{"formula": "YCuOSe", "sg": "P4/nmm", "case": "(100) facet, thickness t = 7.7 Å", "xc": "DFT-PBEsol", "specific surface energy [J m⁻²]": 0.9}
{"formula": "CaMg14Hf", "sg": "P4/mmm", "case": "V(Mg)^0 defect (site 5 of 5), 32-atom simulation cell", "xc": "HISS", "DOS near EF (about ±0.4 eV) [states/eV per atom]": 0.456}